DFT results

Q: What does rev-vdW-DF2 on r2SCAN+rVV10 geometries give for the reaction S-S + CH3OH → S-OCH3 + H-S of one molecule with one S-S bond in amorphous GeS2 (at one 2.05 Å bond picked as typical, with the attacked S bonded to 1 S and 1 Ge, and the leaving S to 1 S and 1 Ge at an angle of 101° to the bond) (remark: the same calculation in r2SCAN+rVV10 missed its lab check on reaction energies; a learned potential made the glass)?
A: The ΔE$_{rxn}$ (vs. free molecule + empty glass, negative = favourable) is 0.72 eV.

Q: What does RPBE//r2SCAN+rVV10 give for the reaction H2(g) + Cl* → H* + HCl(g) (exchange with a surface group; the molecule's H atom bonds to the surface group's Cl atom, and the rest of the molecule stays on the surface) at a surface Ga atom on otherwise bare GaP(110) surface (a neighbouring P bears H, 1.25 nm² cell) (remark: not checked against measurements)?
A: The final-state energy with the by-product desorbed, referenced to the isolated reactants is 0.80 eV, the reaction energy ΔE from non-interacting reactants to adsorbed products, desorption not included is 0.81 eV and the energy required to desorb the gaseous product is 0.00 eV.

Task: estimate the rev-vdW-DF2 result for the reaction HfCp2* + H* → Hf(Cp)* + CpH* on Si-terminated HfSi(210) (axes b < c < a) (remark: this method puts whole depositions too far uphill).
Answer: Δ$_{r}$E for separately adsorbed species 0.38 eV

Task: estimate the PBE0-D3(BJ) on r2SCAN+rVV10 geometries result for the reaction Si-N + HBr → Si-Br + H-N of one molecule with one Si-N bond in Si$_{4}$O$_{5}$N$_{2}$ in the amorphous state (at one 1.73 Å bond picked as typical, with the attacked Si bonded to 2 O and 2 N, and the leaving N to 3 Si at angles of 107° and 129° to the bond) (remark: the same calculation in r2SCAN+rVV10 missed its lab check on reaction energies; a learned potential made the glass; the attacked bond doesn't fully break).
Answer: ΔE$_{rxn}$ (vs. free molecule + empty glass, negative = favourable) 1.23 eV

Task: estimate the rev-vdW-DF2 result for the loss of one H atom from adsorbed CH$_{3}$OH to the Mo(110) surface, leaving CH$_{3}$O* and H*, at a chlorine precoverage of 8.9 atoms per nm² (1.12 nm² cell) (remark: not checked against measurements; the layer rearranges into a higher form than its reference, and a lower one may exist).
Answer: Δ$_{r}$E for separately adsorbed species -0.77 eV

Task: estimate the rev-vdW-DF2 result for the reaction Al(dmap)(CH3)* → Al(dmap)* + CH3* on Al-terminated NiAl(100) (dmap: 1-dimethylamino-2-propoxide) (remark: this method puts whole depositions too far uphill).
Answer: Δ$_{r}$E for separately adsorbed species -0.41 eV

Q: What does rev-vdW-DF2 give for CCH$_{2}$CHCCCHCHC(ads) → CCHCHCCCHCHC(ads) + H(ads) on the Ir(100) surface (remark: not checked against measurements)?
A: The Δ$_{r}$E for separately adsorbed species is -0.18 eV.

Q: What does rev-vdW-DF2 give for Si$_{3}$H$_{8}$* → SiH$_{3}$SiH$_{2}$SiH$_{2}$* + H* on Co/Si-terminated CoSi(100) with 1.9 (Cp) per nm² already adsorbed (1.56 nm² cell) (remark: not checked against measurements; an adsorbate has partly split; an adsorbed state may be short-lived; it may split as it lands)?
A: The Δ$_{r}$E for separately adsorbed species is -0.42 eV.

Task: estimate the optB88-vdW//rev-vdW-DF2 result for the loss of one H atom from adsorbed SiH$_{4}$ to the Ru(0001) surface, leaving SiH$_{3}$* and H*, at a chlorine precoverage of 6.9 atoms per nm² (1.02 nm² cell) (remark: not checked against measurements; it may split as it lands).
Answer: Δ$_{r}$E for separately adsorbed species -0.19 eV

Task: estimate the RPBE//rev-vdW-DF2 result for the reaction AlH2(N(CH3)3)* → AlH(N(CH3)3)* + H* on Al/Cu-terminated η2-CuAl(001) (axes b < c < a) (remark: this method puts whole depositions too far uphill).
Answer: Δ$_{r}$E for separately adsorbed species 0.11 eV

Task: estimate the RPBE//rev-vdW-DF2 result for decomposition of adsorbed CCHCH$_{2}$CCCHCHC to adsorbed CCH$_{2}$CHC and adsorbed CCHCHC on Rh(211) with 5.6 preadsorbed O atoms per nm² (1.07 nm² cell) (remark: not checked against measurements; the surface itself rearranges; the layer rearranges into a higher form than its reference, and a lower one may exist; the search may have missed a lower arrangement of the layer).
Answer: Δ$_{r}$E for separately adsorbed species -0.12 eV

Q: What does rev-vdW-DF2//r2SCAN+rVV10 give for the etch step (*Si)2SiI2 + I(g) → (*Si)SiI3 + *Si• (I• breaking the Si-Si back bond; once the site has reacted with 1 HI) on Si(111), with one H on each top Si atom (1.15 nm² cell) (remark: not checked against measurements; the path was followed in a higher electronic state; without the halogen atom's spin-orbit coupling)?
A: The product energy with respect to the separated reactants is -0.49 eV.

Q: What does HSE06-D3(BJ)//r2SCAN+rVV10 give for the etch step (*N)3Si(OH) + H2O(g) → (*N)2Si(OH)2 + *NH (H2O breaking the Si-N back bond) on amorphous Si$_{3}$N$_{4}$ surface terminated with 4.3 NH$_{2}$ and 4.3 NH per nm² (at the Si that starts bonded to O at 1.65, N at 1.74, N at 1.75 and N at 1.77 Å, whose 1.77 Å bond breaks, 1.16 nm² cell) (remark: not checked against measurements; its edge-sharing tetrahedra may be unusually reactive; one patch of a glass that a learned potential made; one site of one small amorphous model; the surface is metastable, as it has a lower form)?
A: The energy of reaction (infinitely separated reactants to product) is 0.71 eV.

Q: What does PBE0-D3(BJ) on r2SCAN+rVV10 geometries give for the reaction Al-O + NH3 → Al-NH2 + H-O of one molecule with one Al-O bond in LaAlO$_{3}$ in the amorphous state (at one 1.78 Å bond picked for a low transition state, with the attacked Al bonded to 4 O, and the leaving O to 2 Al and 2 La at angles of 99°, 109° and 136° to the bond) (remark: the same calculation in r2SCAN+rVV10 missed its lab check on reaction energies; a learned potential made the glass; other bonds change too; the search is unsure in glasses with a metal; includes a lasting rearrangement of the glass)?
A: The ΔE$_{rxn}$ (vs. free molecule + empty glass, negative = favourable) is 0.16 eV.

Q: What does RPBE//rev-vdW-DF2 give for surface AlH(CH$_{3}$)$_{2}$ splitting into AlH(CH$_{3}$) and CH$_{3}$, all adsorbed, on Al/Ir-terminated IrAl(110) precovered with 2.9 CH$_{2}$CHCH$_{2}$ per nm² (1.02 nm² cell) (remark: this method puts whole depositions too far uphill; a bond is so stretched that an adsorbate may be little more than its pieces)?
A: The Δ$_{r}$E for separately adsorbed species is -0.31 eV.

Task: estimate the optB88-vdW//rev-vdW-DF2 result for the reaction Si2H6* → SiH3SiH2* + H* on Ru/Si-terminated CsCl-type RuSi(110) precovered with 3.1 PF3 per nm² (0.97 nm² cell) (remark: not checked against measurements; an adsorbate has partly split; it may split as it lands).
Answer: Δ$_{r}$E for separately adsorbed species -0.14 eV

Q: What does HSE06-D3(BJ)//r2SCAN+rVV10 give for the etch step (*O)3Si(OH) + HF(g) + NH3(g) → (*O)3SiF + H2O(g) + NH3(g) (HF replacing OH, with NH3 as the proton's relay) on α-cristobalite SiO2(101) with 4.9 single silanols per nm² (1.63 nm² cell) (remark: not checked against measurements)?
A: The energy change of reaction, separated reactants to products after desorption is -0.32 eV, the final-state energy before desorption, relative to the separated reactants is -1.32 eV and the combined desorption energy of the two gas-phase products is 1.01 eV.

Task: estimate the RPBE//rev-vdW-DF2 result for the elementary step Mo(PF$_{3}$)$_{4}$* + * → Mo(PF$_{3}$)$_{3}$* + PF$_{3}$* on Si-terminated Mo$_{5}$Si$_{3}$(110) (remark: this method puts whole depositions too far uphill).
Answer: Δ$_{r}$E for separately adsorbed species -0.66 eV

Q: What does RPBE//r2SCAN+rVV10 give for the reaction SiH2* → SiH* + H* (decomposition of an adsorbed fragment; the group's H moves to a surface Ge atom that is bonded to its site) bridging neighbouring atoms of two dimers in one row (Ge and Ge) on otherwise clean Ge(001)-2×1, strained by −3.0% in its plane (2.41 nm² cell) (remark: not checked against measurements; a state with two lone dangling bonds may have a lower, spin-polarized form)?
A: The reaction energy ΔE is 0.58 eV.

Task: estimate the r2SCAN+rVV10 result for the reaction SiHCl3(g) → SiHCl2* + Cl* (dissociative adsorption; SiHCl2 goes to the Ge atom and Cl to the B atom) at the two atoms of one dimer (bare Ge and bare B) on otherwise H-covered Ge(001) with a (2×1) reconstruction (2.56 nm² cell) (remark: not checked against measurements; its electronic state is in doubt).
Answer: E$_{rxn}$ (product vs. separated reactants) -1.30 eV

Q: What does r2SCAN+rVV10//rev-vdW-DF2 give for PF$_{2}$O(ads) → PFO(ads) + F(ads) on the Pt(111) surface (remark: not checked against measurements)?
A: The Δ$_{r}$E for separately adsorbed species is 1.00 eV.

Q: What does r2SCAN+rVV10 give for the reaction Si-C + CH3OH → Si-OCH3 + H-C of one molecule with one Si-C bond in hybrid organosilica glass (SiCOH) with CH$_{2}$ substituted for one in four bridging oxygens (simulation cell Si$_{32}$C$_{16}$O$_{48}$H$_{32}$) (lowest found in a search over such bonds) (remark: this method missed its lab check on reaction energies; the glass is a bond-switching model)?
A: The ΔE$_{rxn}$ (vs. free molecule + empty glass, negative = favourable) is -1.32 eV.

Task: estimate the rev-vdW-DF2 result for H loss from adsorbed SiH$_{2}$I$_{2}$ to give SiHI$_{2}$* and H* on the Ni/Si termination of NiSi(111) after preadsorption of 2.6 PF$_{3}$/nm² (1.16 nm² cell) (remark: not checked against measurements; it may split as it lands; an adsorbed state may be short-lived).
Answer: Δ$_{r}$E for separately adsorbed species -1.46 eV

Q: What does r2SCAN+rVV10//rev-vdW-DF2 give for the reaction Al(N(CH3)2)* → Al* + N(CH3)2* on Al/Rh-terminated RhAl(110) precovered with 15.8 Al per nm² (1.01 nm² cell) (remark: this method puts whole depositions too far uphill; the surface itself rearranges)?
A: The Δ$_{r}$E for separately adsorbed species is 0.53 eV.